Calculated properties

| Crystal | Case | Functional | Remark | Result |
|---|---|---|---|---|
| gaseous FeI2(CO)3 | name: tricarbonyldiiodoiron | ωB97M-V//ωB97X-D3(BJ) | - | Fe 3d share of the extra electron's orbital in the relaxed anion 70 %; I 5p share of the extra electron's orbital in the relaxed anion 17 %; C 2p share of the extra electron's orbital in the relaxed anion 4 %; root-mean-square radius of the extra electron's orbital in the relaxed anion 1.6 Å |
| gaseous FeH2(CO) | name: carbonyldihydridoiron | ωB97M-V//ωB97X-D3(BJ) | - | Fe 3d share of the extra electron's orbital in the relaxed anion 46 %; C 2p share of the extra electron's orbital in the relaxed anion 26 %; O 2p share of the extra electron's orbital in the relaxed anion 14 %; H 1s share of the extra electron's orbital in the relaxed anion 10 %; share of the extra electron's orbital in the relaxed anion that lies outside the free atoms' occupied shells 4 %; root-mean-square radius of the extra electron's orbital in the relaxed anion 1.6 Å |
| gaseous FeH(CO)2 | name: dicarbonylhydridoiron | ωB97M-V//ωB97X-D3(BJ) | spin-contaminated | Fe 3d share of the extra electron's orbital in the relaxed anion 80 %; C 2p share of the extra electron's orbital in the relaxed anion 12 %; O 2p share of the extra electron's orbital in the relaxed anion 8 %; root-mean-square radius of the extra electron's orbital in the relaxed anion 1.3 Å |
| gaseous Fe(iPr-amd) | name: (N,N'-diisopropylacetamidinato)iron | ωB97M-V//ωB97X-D3(BJ) | - | Fe 3d share of the extra electron's orbital in the relaxed anion 50 %; Fe 4s share of the extra electron's orbital in the relaxed anion 39 %; share of the extra electron's orbital in the relaxed anion that lies outside the free atoms' occupied shells 7 %; root-mean-square radius of the extra electron's orbital in the relaxed anion 1.8 Å |
| gaseous FeBr(CO)4 | name: bromotetracarbonyliron | ωB97M-V//ωB97X-D3(BJ) | - | Fe 3d share of the extra electron's orbital in the relaxed anion 58 %; C 2p share of the extra electron's orbital in the relaxed anion 18 %; O 2p share of the extra electron's orbital in the relaxed anion 12 %; Br 4p share of the extra electron's orbital in the relaxed anion 4 %; C 2s share of the extra electron's orbital in the relaxed anion 4 %; root-mean-square radius of the extra electron's orbital in the relaxed anion 1.6 Å |
| gaseous FeBr(CO)3 | name: bromotricarbonyliron | ωB97M-V//ωB97X-D3(BJ) | - | Fe 3d share of the extra electron's orbital in the relaxed anion 67 %; C 2s share of the extra electron's orbital in the relaxed anion 10 %; C 2p share of the extra electron's orbital in the relaxed anion 8 %; Br 4p share of the extra electron's orbital in the relaxed anion 7 %; root-mean-square radius of the extra electron's orbital in the relaxed anion 1.4 Å |
| gaseous FeOF | name: fluorooxoiron | ωB97M-V//ωB97X-D3(BJ) | - | Fe 3d share of the extra electron's orbital in the relaxed anion 100 %; root-mean-square radius of the extra electron's orbital in the relaxed anion 0.8 Å |
| gaseous FeBr2(CO)4 | name: dibromotetracarbonyliron | ωB97M-V//ωB97X-D3(BJ) | - | Fe 3d share of the extra electron's orbital in the relaxed anion 66 %; Br 4p share of the extra electron's orbital in the relaxed anion 26 %; root-mean-square radius of the extra electron's orbital in the relaxed anion 1.8 Å |
| gaseous FeF(CO)3 | name: tricarbonylfluoroiron | ωB97M-V//ωB97X-D3(BJ) | spin-contaminated | Fe 3d share of the extra electron's orbital in the relaxed anion 70 %; C 2s share of the extra electron's orbital in the relaxed anion 10 %; C 2p share of the extra electron's orbital in the relaxed anion 8 %; F 2p share of the extra electron's orbital in the relaxed anion 5 %; root-mean-square radius of the extra electron's orbital in the relaxed anion 1.2 Å |